At the PBEsol+DMFT level, titanium tantalum vanadium nitride (TiTa2V3N6) (P3m1) (at the lattice parameters of TiTa2Nb3N6) shows a largest lasting moment of a d shell in the paramagnet of 0.252 μB, a largest instantaneous moment of a d shell of 1.716 μB and a mass enhancement of the quasiparticles of 1.269. At the LDA level, Ga3Al2N2P3 (I-4m2) shows a calculated band gap of 0.00 eV. According to r²SCAN, Hf3TaNi2 intermetallic (Fmm2) has a density of 13.57 g/cm³, a mean distance to the nearest neighbour of 2.642 Å, a lattice constant a of 5.096 Å, a lattice constant b of 9.022 Å, a lattice constant c of 8.878 Å and a mean distance from the Hf site to its 15 nearest neighbours of 3.078 Å. According to MACE-MPA-0 (machine-learned potential), HfCr2N (P4/nmm) has a shear modulus (Hill average) of 96.55 GPa, a Young's modulus (Hill average) of 255.7 GPa, an elastic constant C11 of 417.6 GPa, an elastic constant C12 of 162.7 GPa, an elastic constant C13 of 143.5 GPa and an elastic constant C33 of 444.6 GPa. In the lab, HfS2 (P-3m1) shows a band gap of 1.96 eV (indirect). According to HSE06, 1T-hafnium(IV) sulfide (P-3m1) has a calculated band gap of 1.84 eV. At the PET-OMAD-S (machine-learned potential) level, cadmium zinc mercury selenide (Cd4ZnHgSe6) (Cm) shows a formation energy of -0.51 eV per atom. According to r²SCAN, Ti6GaC (R-3) has a density of states within about 0.2 eV of the Fermi level of 0.877 states/eV per atom. At the PBEsol level, Zr2RuSi2 (P4/mbm) shows a density of states within about 0.2 eV of the Fermi level of 0.371 states/eV per atom, a shear modulus (Hill average) of 93.49 GPa, a Young's modulus (Hill average) of 239.3 GPa, an elastic constant C11 of 269.7 GPa, an elastic constant C12 of 175.8 GPa and an elastic constant C13 of 121.3 GPa. According to PBEsol, chromium copper telluride (CrCuTe4) (P2/m) has a longitudinal speed of sound in a polycrystal of 3.041 km/s, a transverse speed of sound in a polycrystal of 1.691 km/s and an elastic Debye temperature of 192.8 K. At the PBEsol level, ordered Ga0.5Al1.5NP (Cmm2) shows a lowest optical phonon at the zone centre (negative if imaginary) of 144.5 cm⁻¹. According to r²SCAN, antifluorite dilithium telluride (Fm-3m) ((001)-plane biaxial strain: -1.5%) has a static dielectric constant of 7.9. According to PBEsol, yttrium hafnium tantalum oxide (YHfTaO6) (P4_2nm) has a volume of 12.8 Å³ per atom. According to HSE06, MgB2C2 (Pnnm) (under 5 GPa pressure) has a calculated band gap of 2.05 eV. According to r²SCAN, Ti2W intermetallic (I4/mmm) has a lattice constant a of 3.223 Å, a lattice constant c of 9.571 Å, a density of 9.340 g/cm³, a mean distance to the nearest neighbour of 2.707 Å, a shortest distance from Ti to its first shell of neighbours of 2.707 Å and a longest distance from Ti to its first shell of neighbours of 3.325 Å. At the r²SCAN level, HfPt2Ga intermetallic (P6_3/mmc) ((11-20)-plane biaxial strain: +1.5%) (remark: without LO-TO splitting) shows a highest zone-center phonon of 226 cm⁻¹. According to PBEsol, Y4Ti4Pb3Ge (I4mm) has a magnetic moment of 0.07 μB per atom. At the PET-MAD-S 1.6 (machine-learned potential) level, Ag2HfZn3 intermetallic (P4/mmm) (remark: doubtful: it relaxed to a cell whose proportions differ from the given one's by over 8%) shows a volume of 16.2 Å³ per atom. According to r2SCAN+SOC, zirconium titanium nitride (ZrTi2N3) (P4/nmm) has a formation energy of -1.89 eV per atom. At the r²SCAN level, ordered Sn0.5Ge2.5Pb (R3m) shows a lowest optical phonon at the zone centre (negative if imaginary) of 19.65 cm⁻¹. At the r²SCAN level, sodium tantalum bismuth oxide (Na2TaBiO6) (R3) ((0001)-plane biaxial strain: -1.6%) shows a calculated smallest direct gap of 2.251 eV. According to LDA, Nb4Cu3 intermetallic (P6/mmm) has a density of states within about 0.2 eV of the Fermi level of 0.929 states/eV per atom. At the HSE12s level, NbMnRuIr intermetallic (F-43m) (+1% (111) biaxial strain, out-of-plane dimension fixed) shows a density of states within about 0.2 eV of the Fermi level of 0.108 states/eV per atom, a spin polarisation near the Fermi level of 4.27 %, a largest spin moment on one atom of 4.432 μB, an energy relative to the unstrained cell of 5.207 meV/atom and a mean in-plane stress, positive in tension of 5.470 GPa. At the r²SCAN level, Al4P3As (P3m1) shows a formation energy of -0.71 eV per atom. At the PBEsol level, hafnium tungsten boride (HfW3B4) (Pmm2) shows a density of states within about 0.2 eV of the Fermi level of 0.327 states/eV per atom, a shear modulus (Hill average) of 201.1 GPa, a Young's modulus (Hill average) of 495.9 GPa, a Poisson's ratio (Hill average) of 0.233, a longitudinal speed of sound in a polycrystal of 6.214 km/s and a transverse speed of sound in a polycrystal of 3.667 km/s. At the MACE-MPA-0 (machine-learned potential) level, SrCuGa intermetallic (P4/nmm) shows a shear modulus (Hill average) of 11.96 GPa, a Young's modulus (Hill average) of 29.56 GPa, an elastic constant C11 of 68.77 GPa, an elastic constant C12 of 6.22 GPa, an elastic constant C13 of 11.42 GPa and an elastic constant C33 of 14.22 GPa. At the r²SCAN level, magnesium silicide (Mg2Si3) (Pnnm) shows a formation energy of 0.32 eV per atom. At the PBEsol+D3 level, ordered AlTe0.5Se0.5 (R3m) (remark: without LO-TO splitting) shows a highest zone-center phonon of 459 cm⁻¹. At the r2SCAN+rVV10 level, HfAg5 intermetallic (P4/mmm) shows a density of states within about 0.4 eV of the Fermi level of 0.486 states/eV per atom. According to revTPSS, La4Ag3Zn intermetallic (P4/mmm) (under 4 GPa pressure) has a density of states within about 0.2 eV of the Fermi level of 1.048 states/eV per atom. According to PET-OMAD-S+D3(BJ) (machine-learned potential), ordered Mg0.25Hg0.375Zn0.375S (P3m1) has a shear modulus (Hill average) of 18.49 GPa, a Young's modulus (Hill average) of 50.82 GPa, an elastic constant C11 of 89.97 GPa, an elastic constant C12 of 54.82 GPa, an elastic constant C13 of 50.56 GPa and an elastic constant C33 of 119.2 GPa. At the HSE06+D3(BJ) level, BiSb3S4Te2 (Pm) shows a bulk modulus of 36 GPa. According to DD-PBE0, rubidium yttrium selenide (RbYSe2) (R-3m) has a calculated smallest direct gap of 3.881 eV.